DFT results

1. Zr4SnC2Sb (P-6m2), (11-20) surface, 6.7 Å film: r²SCAN near-Fermi-level density of states (DOS, window half-width ≈ 0.2 eV) 0.560 states/eV per atom
2. WSTe, S-site I (I_S) in a sheet, site fraction 1/12: HSE calculated largest energy gap near the Fermi level 1.377 eV, calculated occupied-unoccupied gap 0.000 eV
3. ordered In0.5Ga0.5As0.5Sb0.5 (110) (P222_1, No. 17), 8.6 Å thick layer: HSE E_vac − E_CBM 3.61 eV
4. Sn2GaIn6 (C2/m, No. 12), neutral Ga antisite on the Sn site (Ga_Sn), 27-atom host supercell: r²SCAN near-Fermi-level density of states (DOS, window half-width ≈ 0.4 eV) 0.442 states/eV per atom